Calculated properties

Formula & Space group & System & Theory & Remark & Result \\
\hline
Mg₂ZnO₃ (001) & Immm, No. 71 & 13.6-Å-thick slab & DFT (r2SCAN) & doubtful: it includes the strain energy of another functional's geometry & surface energy 2.30 J/m² \\
Ni2TiAl & Fm-3m & neutral Ti vacancy, 32-atom cell, from the pure elements & PW91 & doubtful: it includes the strain energy of another functional's geometry & formation energy 2.48 eV \\
Ba2TiSnO6 & Fm-3m & - & DFT (PBE) & - & volume 13.8 Å³ per atom \\
A7 Sb & - & neutral interstitial carbon atom, 32-atom host supercell & DFT (PBE) & - & density of states within about 0.4 eV of the Fermi level 0.341 states/eV per atom \\
L12-ordered Au₃Ag & - & lead replacing silver, 1 out of 8 & DFT (r2SCAN) & - & density of states within about 0.4 eV of the Fermi level 0.301 states/eV per atom \\
CuTe2Cl & P21/c & sheet, 3 layers & PET-OMat-S+D3(BJ) (machine-learned potential) & - & cleavage energy 0.48 J/m² \\
NiAs & - & (112̄0) slab, approximately 7 Å thick, with Co on the outermost Ni sites & DFT (PBEsol) & - & work function 5.04 eV \\
GaCl₂ (001) & Pnna, No. 52 & 4.7-Å-thick slab & DFT (PBE) & doubtful: it includes the strain energy of another functional's geometry & surface energy 0.02 J/m² \\
LiGaO₂ (110) & P4/mmm, No. 123 & 8.5-Å-thick slab & RPBE+D3 & doubtful: it includes the strain energy of another functional's geometry & surface energy 0.46 J/m² \\
CsSrI₃ & P1, No. 1 & - & HSE06@PBE & - & calculated band gap 4.54 eV \\
Mo₃SeS₅ & - & nanosheet & DFT (PBE) & doubtful & ionization potential 5.62 eV \\
Al₄HfZrC₅ & R3m, No. 160 & neutral carbon monovacancy (site 5 of 5), 33-atom host supercell & DFT (PBEsol) & - & density of states within about 0.4 eV of the Fermi level 0.084 states/eV per atom \\
TiSiS₄ & P4̄m2, No. 115 & - & PET-MAD-S 1.6+D3(BJ) (machine-learned potential) & - & volume 22.3 Å³ per atom \\
Ga₂AlP₂As (010) & Cm, No. 8 & 5.9-Å-thick slab & revPBE+D3(BJ) & - & electron affinity 4.78 eV \\
Cs₃K₂Cl₅ (110) & P4/mmm, No. 123 & 8.6-Å-thick slab & BLYP & - & ionization potential 4.82 eV \\
Ni3TeO6 & R3 & Al substituting for Ni (site 3 of 3), 1 in 12 & DFT (PBEsol) & doubtful: the moment doesn't fit the electron count, so bands are partly filled on this k-mesh & net spin moment of the cell 5.464 μB; largest spin moment on one atom 1.425 μB \\